Calculated properties

| Formula | Symmetry | Case | Theory | Change of the cell's net moment with one He atom added [μB] |
|---|---|---|---|---|
| SrNi7Al8 | P4/mmm | interstitial He | r²SCAN | 0.00 |
| NaPd2Pt6Si6 | Cmm2 | interstitial He | r²SCAN | 0.00 |